DFT results

Task: estimate the LDA result for polar orthorhombic (Pca21) HfO2 with Ce on 12.5% of the cation sites ((111) film at -2% biaxial strain, one quasi-random Hf28Ce4O64 cell) (remark: not checked against measurements).
Answer: mean static relative permittivity at constant strain 23.2, out-of-plane static dielectric constant at fixed strain 24.3, average ion-clamped dielectric constant ε<sub>∞</sub> 5.53, static dielectric constant for E ∥ a (long axis), clamped cell 20.3, clamped static relative permittivity along b 24.5 and polar-axis (c) static dielectric constant, strain-clamped 24.9

Task: estimate the r2SCAN result for an In atom (neighbours O at 2.03, 2.09, 2.13 and 2.24 Å; nearest metal In at 2.90 Å; 2.02 Å from the defect) at an O vacancy holding one H (charge 0; as H on metal; the missing O was bonded to 2 In and 1 Ga; nearest metals In at 2.0 Å, In at 2.1 Å, In at 3.4 Å, In at 3.5 Å and In at 3.7 Å) in amorphous In-Ga mixed oxide with a molar In-to-Ga ratio of 3:1 (remark: a learned potential made the glass; this form is never the stable one in HSE06).
Answer: site-projected s spin magnetisation (PAW sphere) 0.048 electrons, p-orbital spin population in the atom's PAW sphere 0.052 electrons and l = 2 spin population in the atom's PAW augmentation sphere 0.014 electrons